CuAg₂P (P1) by r2SCAN+rVV10 -> total magnetic moment per atom 0.0 Bohr magnetons per atom